Calculated properties

compound  space group  experiment  functional  computed band gap [eV]
SnCa₂O₄  Pbam, No. 55  band gap 5.05 eV  HSEsol  4.58
TiMgLiSbO₆  R3, No. 146  -  HSE06  4.54